Simulation summary

thortveitite (Sc2Si2O7) [C2/m], +1% uniaxial strain along [001], other dimensions held
functional: r²SCAN
static εr: 9.9

ZnCd4S2Se3 [Imm2]
functional: GGA-PBEsol
remark: doubtful
static εr: 10.8

LiHg2BSe4 [I-4], ε_biax = +3% in the (001) plane, all other strains zero
functional: GGA-PBEsol
remark: doubtful
static εr: 20.0

RaTe [Fm-3m]
functional: r²SCAN
static εr: 11.4

3R-silver aluminate, +1.5% [0001]/[11-20] shear strain
functional: r²SCAN
static εr: 10.0

Rb2Li2SeTe [P4mm]
functional: GGA-PBEsol
static εr: 8.8

InAl4SbAs4 [Imm2], +1% (001) biaxial strain
functional: GGA-PBEsol
remark: doubtful
static εr: 13.3

magnesium cadmium selenide (Mg2CdSe3) [Cmc21]
functional: r²SCAN
static εr: 7.6

RbLi2InBr5Cl [P1], at a pressure of 4 GPa
functional: GGA-PBEsol
static εr: 6.6

LuZnPO [R-3m], in the LaZnPO lattice
functional: r²SCAN
remark: doubtful
static εr: 33.0

lutetium rhodium fluoride (LuRhF6) [R-3]
functional: r²SCAN
static εr: 5.7

barium orthogermanate [I4/mmm]
functional: GGA-PBEsol
static εr: 27.0

Na3AgCl3Br [Pm-3m]
functional: GGA-PBEsol
static εr: 10.4

Ag2Sc2S3Se [C2], +2% (001) biaxial strain
functional: r²SCAN
static εr: 9.1

lithium gold carbide (LiAuC2) [P-6m2]
functional: GGA-PBEsol
static εr: 8.8

orthorhombic calcium metagermanate perovskite, -0.5% [001] uniaxial strain
functional: r²SCAN
static εr: 17.8
measured: CaGeO3 (perovskite, Pnma): static permittivity 25 (approximate, decompressed high-pressure phase, infrared reflectivity)

SiTeS [I212121]
functional: GGA-PBEsol
remark: doubtful
static εr: 10.1

magnesium lead selenide (Mg3PbSe4) [I-42m]
functional: GGA-PBEsol
static εr: 9.0

In2GaAlP4 [I-4]
functional: r²SCAN+D4
static εr: 11.5

K2MgH3F [Immm], +1% biaxial strain in the (001) plane
functional: GGA-PBEsol
static εr: 7.9

RbKCsRhH6 [P3m1]
functional: GGA-PBEsol
static εr: 7.2

magnesium tantalum niobium nitride (Mg4TaNbN6) [C2]
functional: GGA-PBEsol
static εr: 75.0

Au2SbAsS4 [P1], -2% (010) biaxial strain
functional: GGA-PBEsol
remark: doubtful
static εr: 21.6

Sr2AlNbO6 [Fm-3m]
functional: GGA-PBEsol
static εr: 28.1
measured: static permittivity 31 (ceramic, microwave frequency)

CdIn2HfO6 [R3]
functional: GGA-PBEsol
static εr: 15.4

CdThF6 [Fm-3m], on the lattice of CaThF6
functional: r²SCAN+D3(BJ)
static εr: 5.5

Li7O2Cl3 [I4/mmm], at a pressure of 1.5 GPa
functional: GGA-PBEsol
static εr: 14.8

cesium rubidium gold bromide (CsRbAuBr) [F-43m]
functional: GGA-PBEsol
static εr: 8.7

sodium magnesium tin selenide (Na2MgSnSe4) [I-4], at a pressure of 1.5 GPa
functional: GGA-PBEsol
static εr: 10.8

ordered Cd0.8Mg0.2Te [Imm2]
functional: GGA-PBEsol
remark: doubtful
static εr: 10.8

γ-magnesium orthosilicate
functional: r²SCAN
static εr: 7.5
measured: Mg2SiO4 (forsterite, Pnma): static permittivity 6.2 (at 1 MHz)

Ba2ZnAsP [Ima2]
functional: GGA-PBEsol
remark: doubtful
static εr: 23.8